r²SCAN gives the (100) surface of Tl2ZnF4 [I4/mmm] (8.2 Å film) a surface formation energy of 0.3 J m-2.
HSE06 gives a film with its surfaces parallel to the (100) planes of Rh2AgSn2 (slab thickness of about 11 Å, indexed in the ordered cell, Rh atoms nearest the surface replaced with Ir) a computed energy band gap of 0.0 eV.